DFT results

Task: estimate the DFT (PBEsol) result for the (11-20) surface of CsGeBiBr6 [P312] (7.3 Å film).
Answer: computed VBM–CBM gap 2.7 eV

Task: estimate the DFT (PBEsol) result for the Ag_Fe defect in tetragonal Ti₂MnFePt₂Al₂ [#115] (1 in 4) (remark: doubtful).
Answer: a 4.261 Å, c 6.034 Å, average distance from the impurity site to the 8 nearest atoms 2.674 Å and relative variation of the volume per atom 1.854 %

Q: What does DFT (PBEsol) give for the (001) face of monoclinic Ag₂Te₂Se [#12] (17.1 Å film)?
A: The nearest-neighbor distance averaged over all atoms is 2.748 Å, the geometric slab thickness excluding atomic radii is 14.29 Å and the minimum interatomic distance is 2.741 Å.

Task: estimate the vdW-DF result for the Va_W× defect in orthorhombic V₂W₂CN₃ [#42] (24-atom cell).
Answer: density of states within about 0.4 eV of the Fermi energy 0.324 states/eV per atom, spin polarisation in the vicinity of the Fermi level 8.97 %, total spin moment per cell 1.162 μB and largest local spin magnetic moment μ_spin 0.465 μB

Task: estimate the rMS-RPBEl result for cubic TiNb₂Mo [#225].
Answer: density of states within about 0.4 eV of the Fermi energy 1.384 states/eV per atom

Task: estimate the DFT (r2SCAN) result for the Zr_Y defect in tetragonal YRh₂GaSi [#129] (1 in 8).
Answer: density of states within about 0.4 eV of the Fermi energy 0.460 states/eV per atom

Q: What does rVV10 give for the Pd_Mo defect in 2H-MoSe₂ [#194] (1 in 8) (remark: doubtful)?
A: The total spin moment per cell is 0.375 μB and the largest local spin magnetic moment μ_spin is 0.251 μB.

Task: estimate the DFT (r2SCAN) result for a neutral Al-on-Hf antisite in Hf3RhCoCuAl3 [P-6] (27-atom cell).
Answer: average displacement of first-nearest-neighbor atoms away from the defect site -0.055 Å and maximum host-atom displacement 0.193 Å

Q: What does hybrid DFT (HSE06) give for the Sb_S defect (next to 3 Bi) in monoclinic ScBiS₃ [#11] (1 in 24)?
A: The a is 6.383 Å, the unit-cell parameter b is 3.845 Å, the c is 11.39 Å, the average distance from the impurity site to the 3 nearest atoms is 3.115 Å and the relative variation of the volume per atom is 1.261 %.

Task: estimate the DFT (PBEsol) result for a neutral Zn-on-Cd antisite in CdZn3O4 [R-3m] (32-atom cell, from the pure elements).
Answer: formation energy -0.5 eV

Task: estimate the PET-MAD-S 1.6 (machine-learned potential) result for monoclinic Ti₃Nb₂MoSi₂ [#5].
Answer: polycrystalline shear modulus in the Voigt-Reuss-Hill approximation 75.38 GPa, Hill Young's modulus EH 193.2 GPa, highest zone-center phonon frequency of the computed cell 307.1 1/cm, energy of mixing ΔE_mix (reference states: Nb₅MoSi₂ and Ti₅MoSi₂, both in space group P4̄m2) -31.22 meV atom⁻¹, isotropic Poisson ratio (VRH) 0.281 and vL (polycrystal) 6.200 km s⁻¹

Task: estimate the hybrid DFT (HSE06) result for the (010) surface of Cd2ZnSeTe2 [Cmc21] (7.6 Å film).
Answer: surface formation energy 0.2 J m⁻²

Task: estimate the r2SCAN+SOC result for orthorhombic VNbO₄ [#35].
Answer: magnetic moment 0.3 μB/atom

Q: What does r2SCAN+rVV10 give for the (100) face of monoclinic PbBiO₂F [#11] (12.3 Å film)?
A: The surface formation energy is 0.5 J m⁻².

Task: estimate the hybrid DFT (HSE06) result for Rb2CaSn2Se4 [C2/m].
Answer: mean atomic volume 33 A^3/atom

Task: estimate the hybrid DFT (HSE06) result for the (0001) face of hexagonal VNi₃ [#194] (8.2 Å film).
Answer: density of states within about 0.2 eV of the Fermi energy 0.422 states/eV per atom